DFT results

CdCr2S4 thiospinel
functional: DFT (PBEsol)
static dielectric constant κ: 13.8
measured: static permittivity = 9.79 (spinel, 300 K)